According to HSE, scandium and tantalum co-doped HfO2, monoclinic P21/c polymorph, 3.12% and 3.12% of cation sites respectively (unstressed, disorder represented by a single Hf30ScTaO64 quasirandom cell) (remark: not checked against measurements) has a theoretical bandgap energy (counting any defect levels) of 5.25 eV.